1. Ga substituting for Si at the type-B NiSi2(111)/Si(111) interface, 1.95×10¹⁴ per cm²: DFT-r2SCAN (remark: an idealized interface; this method failed its lab check) energy on the Si site in the third NiSi2 atomic layer relative to the main interface site 0.00 eV, energy change on moving the impurity from the main interface site to the Si site in the bulk of NiSi2 -0.48 eV
2. substitutional Tl on Ge or Si sites at the Ge/Si(110) interface, 1.59×10¹⁴ per cm²: DFT-r2SCAN relative energy E_rel on an interior Si lattice site (main interface site taken as zero) 0.31 eV, energy change on moving the impurity from the main interface site to a lattice site in the fifth silicon atomic layer 0.30 eV, substitutional impurity energy in the third atomic plane of silicon, referenced to the principal interface site 0.26 eV, energy for Si-site substitution in the second atomic layer of Si with respect to the main interfacial site 0.25 eV, energy on the substitutional site in the first atomic layer of Si relative to the main interface site 0.17 eV, energy on the substitutional site in the first atomic layer of Ge relative to the main interface site 0.05 eV
3. bismuth replacing silicon at the interface between PtSi(001) and Si(001), 0.84×10¹⁴ per cm²: DFT-HSE06 (remark: an idealized interface; the same calculation in r2SCAN failed its lab check) relative energy E_rel on an interior Si lattice site (main interface site taken as zero) 1.38 eV, substitutional impurity energy in the third atomic plane of silicon, referenced to the principal interface site 0.46 eV, energy on the substitutional site in the first atomic layer of Si relative to the main interface site 0.00 eV, energy change on moving the impurity from the main interface site to the Si site in the bulk of PtSi 2.23 eV
4. interstitial copper atom at the interface of In0.25Ga0.75N grown on (0001)-oriented GaN, 2.85×10¹⁴ per cm²: DFT-HSE06 energy change on moving from the main interface site to an interstitial site in the interior of GaN 0.44 eV, interfacial interstitial energy relative to the main interface site 0.00 eV, energy change on moving from the main interface site to an interstitial site in the interior of In0.25Ga0.75N -0.05 eV
5. Sn-on-Al or Sn-on-Ga substitutional defect at the interface of AlN on (0001) GaN, 2.85×10¹⁴ per cm²: DFT-HSE06 energy change on moving the impurity from the main interface site to the Ga site in the bulk of GaN -0.12 eV, energy on the Ga site in the third GaN atomic layer relative to the main interface site 0.00 eV, energy change on moving the impurity from the main interface site to the Al site in the bulk of AlN 0.28 eV
6. Te_Ge or Te_Si at the Si0.75Ge0.25/Si(110) interface, 1.19×10¹⁴ per cm²: DFT-HSE06 (remark: the alloy is an ordered stand-in) relative energy E_rel on an interior Si lattice site (main interface site taken as zero) 0.06 eV, energy on the substitutional site in the first atomic layer of Si relative to the main interface site 0.05 eV, ΔE vs. main interface site (Ge site, Si0.75Ge0.25 atomic layer 1) 0.00 eV, energy change on moving the impurity from the main interface site to the Ge site in the bulk of Si0.75Ge0.25 -0.01 eV
7. substitutional boron on the Si site at the NiSi2(111)/Si(111) interface, type-B orientation, 1.95×10¹⁴ per cm²: DFT-r2SCAN (remark: a lone dopant may differ; an idealized interface; this method failed its lab check) energy change on moving the impurity from the main interface site to the Si site in the bulk of NiSi2 0.59 eV
8. Mg on the shared Ga/In sublattice at the interface of TiN(001) with In0.5Ga0.5As(001), 1.44×10¹⁴ per cm²: DFT-r2SCAN (remark: an idealized interface; this method failed its lab check on Si and Ge) site energy when replacing indium in the second atomic layer of In0.5Ga0.5As, with the main interface site taken as zero 0.22 eV
9. S in place of Si at the interface of MoSi2(110) on Si(001), 1.12×10¹⁴ per cm²: DFT-r2SCAN (remark: a lone dopant may differ; an idealized interface; this method failed its lab check) relative energy E_rel on an interior Si lattice site (main interface site taken as zero) 1.98 eV, substitutional impurity energy in the seventh atomic plane of silicon, referenced to the principal interface site 2.13 eV, substitutional impurity energy in the third atomic plane of silicon, referenced to the principal interface site 0.00 eV, energy on the substitutional site in the first atomic layer of Si relative to the main interface site 0.44 eV, ΔE vs. main interface site (Si site, MoSi2 atomic layer 1) 0.25 eV, energy change on moving the impurity from the main interface site to the Si site in the bulk of MoSi2 2.51 eV
10. Bi in place of Ge or Si at the interface of CoSi2(001) on Si0.5Ge0.5(001), 1.62×10¹⁴ per cm²: DFT-r2SCAN (remark: the contact is strongly strained; a lone dopant may differ; an idealized interface; this method failed its lab check) energy change on moving the impurity from the main interface site to the Si site in the bulk of Si0.5Ge0.5 0.75 eV, energy change on moving the impurity from the main interface site to the Ge site in the bulk of Si0.5Ge0.5 0.71 eV, E(Si site, 7th Si0.5Ge0.5 atomic layer) − E(main interface site) 0.67 eV, energy on the Si site in the third Si0.5Ge0.5 atomic layer relative to the main interface site 0.41 eV, ΔE vs. main interface site (Si site, Si0.5Ge0.5 atomic layer 1) 0.15 eV, ΔE vs. main interface site (Ge site, Si0.5Ge0.5 atomic layer 1) 0.12 eV
11. As_Ge or As_Si at the Si0.5Ge0.5/Si(110) interface, 1.19×10¹⁴ per cm²: DFT-r2SCAN (remark: the alloy is an ordered stand-in) energy change on moving the impurity from the main interface site to the Si site in the bulk of Si0.5Ge0.5 0.07 eV
12. Si/Si0.75Ge0.25(001) heterostructure with Zn replacing an interfacial Ge or Si atom, 1.66×10¹⁴ per cm²: DFT-HSE06 (remark: the alloy is an ordered stand-in) energy change on moving the impurity from the main interface site to the Si site in the bulk of Si0.75Ge0.25 0.07 eV, energy on the Si site in the third Si0.75Ge0.25 atomic layer relative to the main interface site 0.00 eV, site energy when replacing silicon in the second atomic layer of Si0.75Ge0.25, with the main interface site taken as zero 0.01 eV, relative energy E_rel on an interior Si lattice site (main interface site taken as zero) 0.33 eV
13. oxygen interstitial at the NiGe(010)/Ge(001) interface, 1.55×10¹⁴ per cm²: DFT-HSE06 (remark: another sort of site lies lower; an idealized interface; the same calculation in r2SCAN failed its lab check) interstitial energy in the germanium interior with respect to the main interface site 0.40 eV, interfacial interstitial energy relative to the main interface site 0.00 eV, ΔE vs. main interface site (Ge site, NiGe atomic layer 1) -0.20 eV, energy change on moving from the main interface site to an interstitial site in the interior of NiGe 1.91 eV
14. Te_Ge or Te_Si at the Si0.5Ge0.5/Si(111) interface, 1.95×10¹⁴ per cm²: DFT-r2SCAN (remark: the alloy is an ordered stand-in) relative energy E_rel on an interior Si lattice site (main interface site taken as zero) 0.04 eV, relative energy ΔE (Si site, Si atomic layer 6, main interface site = 0) 0.04 eV, substitutional impurity energy in the third atomic plane of silicon, referenced to the principal interface site 0.04 eV, energy for Si-site substitution in the second atomic layer of Si with respect to the main interfacial site 0.00 eV, energy on the substitutional site in the first atomic layer of Si relative to the main interface site 0.05 eV, energy change on moving the impurity from the main interface site to the Ge site in the bulk of Si0.5Ge0.5 0.13 eV
15. interstitial fluorine atom at the interface of AlN grown on (0001)-oriented GaN, 2.85×10¹⁴ per cm²: DFT-r2SCAN energy change on moving from the main interface site to an interstitial site in the interior of GaN 0.46 eV, interfacial interstitial energy relative to the main interface site 0.00 eV, energy change on moving from the main interface site to an interstitial site in the interior of AlN 0.18 eV
16. selenium replacing silicon at the interface of C54 TiSi2(111) on Si(001), 1.12×10¹⁴ per cm²: DFT-HSE06 (remark: an idealized interface; the same calculation in r2SCAN failed its lab check) relative energy E_rel on an interior Si lattice site (main interface site taken as zero) 2.08 eV, substitutional impurity energy in the third atomic plane of silicon, referenced to the principal interface site 0.44 eV, energy on the substitutional site in the first atomic layer of Si relative to the main interface site 0.09 eV, layer-resolved impurity site energy, silicon site, atomic layer 2 of TiSi2 (C54 phase), vs. main interface site 0.00 eV, energy difference between X_Si in bulk TiSi2 (C54) and the impurity at the main interface site (bulk minus interface) 0.71 eV
17. interstitial hydrogen atom at the interface of In0.5Al0.5As grown on (001)-oriented In0.5Ga0.5As, 1.44×10¹⁴ per cm²: DFT-HSE06 energy change on moving from the main interface site to an interstitial site in the interior of In0.5Ga0.5As -0.02 eV, interfacial interstitial energy relative to the main interface site 0.00 eV, energy change on moving from the main interface site to an interstitial site in the interior of In0.5Al0.5As 0.24 eV
18. Mg in place of Ge or Si at the interface of Si0.5Ge0.5 on Ge(001), 1.55×10¹⁴ per cm²: DFT-r2SCAN (remark: the alloy is an ordered stand-in) relative energy E_rel on an interior Ge lattice site (main interface site taken as zero) -0.03 eV, relative energy ΔE (Ge site, Ge atomic layer 6, main interface site = 0) -0.02 eV, substitutional impurity energy in the third atomic plane of germanium, referenced to the principal interface site 0.00 eV, energy for Ge-site substitution in the second atomic layer of Ge with respect to the main interfacial site 0.01 eV, energy on the substitutional site in the first atomic layer of Ge relative to the main interface site 0.18 eV, ΔE vs. main interface site (Si site, Si0.5Ge0.5 atomic layer 1) 0.20 eV
19. Sb_Si substitutional defect at the interface of beta-Si3N4 on Si(111), 1.95×10¹⁴ per cm²: DFT-r2SCAN (remark: a nearly equal site gives another shift; an idealized interface; this method failed its lab check) relative energy E_rel on an interior Si lattice site (main interface site taken as zero) 0.45 eV, relative energy ΔE (Si site, Si atomic layer 6, main interface site = 0) 0.43 eV, substitutional impurity energy in the third atomic plane of silicon, referenced to the principal interface site 0.00 eV, energy for Si-site substitution in the second atomic layer of Si with respect to the main interfacial site 0.37 eV, energy on the substitutional site in the first atomic layer of Si relative to the main interface site 0.08 eV, energy cost of moving the impurity from the main interface site to a substitutional Si site in the bulk of β-Si3N4 6.02 eV
20. Be_Ga at the interface of Al(001) with As-terminated GaAs(001), 1.56×10¹⁴ per cm²: DFT-HSE06 (remark: an idealized interface; the same calculation in r2SCAN failed its lab check on Si and Ge) energy change on moving the impurity from the main interface site to the Ga site in the bulk of GaAs 0.50 eV, energy to move the impurity from the main interface site to the Ga site in the fourth atomic layer of GaAs 0.19 eV, site energy when replacing gallium in the second atomic layer of GaAs, with the main interface site taken as zero 0.00 eV
21. interstitial chlorine atom at the interface of In0.5Ga0.5P grown on (001)-oriented GaAs, 1.56×10¹⁴ per cm²: DFT-HSE06 energy change on moving from the main interface site to an interstitial site in the interior of GaAs 0.41 eV, interfacial interstitial energy relative to the main interface site 0.00 eV, energy change on moving from the main interface site to an interstitial site in the interior of In0.5Ga0.5P -0.07 eV
22. boron replacing germanium at the interface between NiGe(001) and Ge(001), 1.03×10¹⁴ per cm²: DFT-r2SCAN (remark: another sort of site lies lower; the contact is strongly strained; an idealized interface; this method failed its lab check) relative energy E_rel on an interior Ge lattice site (main interface site taken as zero) 0.42 eV, substitutional impurity energy in the seventh atomic plane of germanium, referenced to the principal interface site 0.38 eV, substitutional impurity energy in the third atomic plane of germanium, referenced to the principal interface site 0.17 eV, energy for Ge-site substitution in the second atomic layer of Ge with respect to the main interfacial site 0.18 eV, interfacial interstitial energy relative to the main interface site -0.16 eV, energy on the substitutional site in the first atomic layer of Ge relative to the main interface site 0.24 eV
23. substitutional Sn on the Si site at the WSi2(110)/Si(001) interface, 1.12×10¹⁴ per cm²: DFT-HSE06 (remark: an idealized interface; the same calculation in r2SCAN failed its lab check) relative energy E_rel on an interior Si lattice site (main interface site taken as zero) 0.49 eV, substitutional impurity energy in the third atomic plane of silicon, referenced to the principal interface site 0.25 eV, energy for Si-site substitution in the second atomic layer of Si with respect to the main interfacial site 0.17 eV, energy on the substitutional site in the first atomic layer of Si relative to the main interface site 0.00 eV, energy change on moving the impurity from the main interface site to the Si site in the bulk of WSi2 2.20 eV
24. substitutional P on the N site at the Pt(001)/GaN(0001) interface, 1.42×10¹⁴ per cm²: DFT-HSE06 (remark: a lone dopant may differ; an idealized interface; the same calculation in r2SCAN failed its lab check on Si and Ge) energy change on moving the impurity from the main interface site to the N site in the bulk of GaN 2.56 eV, energy to move the impurity from the main interface site to the N site in the fourth atomic layer of GaN 2.47 eV, substitutional site energy on the N site at the interface, relative to the main interface site 0.00 eV
25. La in place of Si at the interface of SiO2 on Si(001), rough model, 1.69×10¹⁴ per cm²: DFT-HSE06 (remark: energies inside the insulator are largely the cost of charging the slab; a lone dopant may differ; an idealized interface; this method failed its lab check) relative energy E_rel on an interior Si lattice site (main interface site taken as zero) 2.81 eV, energy on the substitutional site in the first atomic layer of Si relative to the main interface site 0.00 eV
26. B in place of Si at the interface of TiSi(111) on Si(001), 1.12×10¹⁴ per cm²: DFT-HSE06 (remark: an idealized interface; the same calculation in r2SCAN failed its lab check) relative energy E_rel on an interior Si lattice site (main interface site taken as zero) 1.25 eV, substitutional impurity energy in the third atomic plane of silicon, referenced to the principal interface site 0.40 eV, ΔE vs. main interface site (Si site, TiSi atomic layer 1) 0.00 eV, energy change on moving the impurity from the main interface site to the Si site in the bulk of TiSi 0.65 eV
27. H interstitial at the NiSi/Si interface with NiSi(001) ∥ Si(001), 1.12×10¹⁴ per cm²: DFT-HSE06 (remark: the contact is strongly strained; an idealized interface; the same calculation in r2SCAN failed its lab check) interstitial energy in the silicon interior with respect to the main interface site 1.86 eV, interfacial interstitial energy relative to the main interface site 0.00 eV, energy change on moving from the main interface site to an interstitial site in the interior of NiSi 1.06 eV
28. Pt substituting for Ti at the TiC(111)/4H-SiC(000-1) interface, 3.05×10¹⁴ per cm²: DFT-HSE06 (remark: a lone dopant may differ; an idealized interface; the same calculation in r2SCAN failed its lab check on Si and Ge) ΔE vs. main interface site (Ti site, TiC atomic layer 1) 0.00 eV, energy change on moving the impurity from the main interface site to the Ti site in the bulk of TiC 0.67 eV
29. Te substituting for Si at the type-B NiSi2(111)/Si(111) interface, 1.95×10¹⁴ per cm²: DFT-r2SCAN (remark: an idealized interface; this method failed its lab check) relative energy E_rel on an interior Si lattice site (main interface site taken as zero) 1.24 eV, relative energy ΔE (Si site, Si atomic layer 6, main interface site = 0) 1.15 eV, substitutional impurity energy in the third atomic plane of silicon, referenced to the principal interface site 0.89 eV, energy for Si-site substitution in the second atomic layer of Si with respect to the main interfacial site 0.71 eV, energy on the substitutional site in the first atomic layer of Si relative to the main interface site 0.52 eV, ΔE vs. main interface site (Si site, NiSi2 atomic layer 1) 0.00 eV
30. oxygen interstitial at the TiSi(111)/Si(001) interface, 1.12×10¹⁴ per cm²: DFT-HSE06 (remark: another sort of site lies lower; this method puts another site lower; an idealized interface; the same calculation in r2SCAN failed its lab check) interstitial energy in the silicon interior with respect to the main interface site 0.55 eV, substitutional site energy on the Si site at the interface, relative to the main interface site -0.36 eV, interfacial interstitial energy relative to the main interface site -0.09 eV, energy change on moving from the main interface site to an interstitial site in the interior of TiSi 1.92 eV
31. substitutional Si on the Ge site at the NiGe(212)/Ge(001) interface, 1.55×10¹⁴ per cm²: DFT-HSE06 (remark: the contact is strongly strained; an idealized interface; the same calculation in r2SCAN failed its lab check) relative energy E_rel on an interior Ge lattice site (main interface site taken as zero) 0.34 eV, substitutional impurity energy in the third atomic plane of germanium, referenced to the principal interface site 0.33 eV, site energy when replacing germanium in the second atomic layer of NiGe, with the main interface site taken as zero 0.00 eV, energy change on moving the impurity from the main interface site to the Ge site in the bulk of NiGe 0.05 eV
32. substitutional P on the Ge site at the NiGe(010)/Ge(001) interface, 1.55×10¹⁴ per cm²: DFT-HSE06 (remark: a lone dopant may differ; an idealized interface; the same calculation in r2SCAN failed its lab check) relative energy E_rel on an interior Ge lattice site (main interface site taken as zero) 1.27 eV, substitutional impurity energy in the third atomic plane of germanium, referenced to the principal interface site 0.62 eV, site energy when replacing germanium in the second atomic layer of NiGe, with the main interface site taken as zero 0.00 eV, energy change on moving the impurity from the main interface site to the Ge site in the bulk of NiGe 0.28 eV